First-principles data

With HSE06 ΔSCF on r²SCAN geometries, we obtain for a Ga atom (neighbours O at 1.88, 1.89, 1.95, 1.99 and 2.09 Å; nearest metal Zn at 3.08 Å; 2.48 Å from the defect) at interstitial H (charge +1; as a hydroxyl; nearest metals Ga at 2.4 Å, Ga at 2.5 Å, Zn at 2.7 Å, Ga at 3.0 Å and Ga at 3.1 Å) in InGaZnO4 (amorphous) (remark: not checked against measurements; a learned potential made the glass; without the cell's charged background, about 0.2 eV higher per unit of positive charge) a Ga 2p core-level binding energy shift relative to the Ga average in the defect-free film of 0.44 eV.

With r²SCAN ΔSCF, we obtain for a Ga atom (with a share of the trapped electrons; neighbours O at 1.86, 1.87 and 1.99 Å; nearest metal In at 2.79 Å; 1.6 Å from the defect) at an O vacancy (charge 0; the missing O was bonded to 3 In and 1 Ga; nearest metals Ga at 1.6 Å, In at 1.9 Å, In at 2.4 Å, In at 2.5 Å and In at 3.7 Å) in amorphous In-Ga-O with In:Ga = 3:1 (remark: not checked against measurements; a learned potential made the glass) a Ga 2p core-level binding energy shift relative to the Ga average in the defect-free film of -0.14 eV.